BaCdO2 in Pnma
functional: DFT-r2SCAN
hole eff. mass (a direction): 0.73 m_0
c-axis hole effective mass: 4.0 m_0
hole mass along the b-axis: 7.1 m_0

Bi2InPd7 in I4/mmm, #139
functional: DFT-r2SCAN
unscreened Drude plasma energy: 4.29 eV
minimum principal-axis bare plasma energy ħω_p,min: 3.86 eV
lowest bulk plasmon energy: 9.76 eV
LSPR quality factor −ε′/ε″ (λ = 633 nm): 0.50
opaque-surface solar absorptance α_sol: 35 %
visible light transmittance of a 10 nm film: 25 %

NaSbPo2 in C2/c, #15
functional: r2SCAN+rVV10
magnitude of the Sb quadrupole coupling constant: 146 MHz
highest nuclear quadrupole resonance frequency of antimony: 39.8 MHz
Vzz(Po): 104 ×10²¹ V/m²
Po-site field-gradient asymmetry parameter: 0.87

SnBaK2Te4 in I-42m, #121
functional: r2SCAN+rVV10
minimum tin–tellurium bond distance d_min: 2.79 Å
minimum barium–tellurium bond distance d_min: 3.44 Å
minimum potassium–tellurium bond distance d_min: 3.44 Å

Sn5Ba3 in Cmcm, #63
functional: DFT-r2SCAN
abs. cross section per particle volume (small sphere in water, 400–700 nm): 14 μm²/μm³
abs. cross section per particle volume (small sphere in water, 700–1350 nm): 5.3 μm²/μm³

CuMgP2O7 in C2
functional: DFT-r2SCAN
stiffness matrix element C44: 64.9 GPa
stiffness matrix element C55: 76.9 GPa
stiffness matrix element C66: 36.1 GPa
stiffness matrix element C15: 20.6 GPa
stiffness matrix element C25: 25.1 GPa
stiffness matrix element C35: 44.9 GPa

IrPdSe4 in P2/m, #10
functional: r2SCAN+rVV10
plasma energy: 3.49 eV
vF,rms: 5.77 ×10⁵ m/s
λ × ρ0: 24.7 ×10⁻¹⁶ Ω m²
minimum unscreened plasma frequency: 2.52 eV
maximum plasma energy ħω_p: 4.28 eV
ρλ product along the best axis: 18.6 ×10⁻¹⁶ Ω m²

B2 AlSc
functional: DFT-r2SCAN
PDOS(EF) of scandium 3d orbitals per eV per atom of Sc: 0.53
PDOS(EF) of aluminum 3p orbitals per eV per atom of Al: 0.093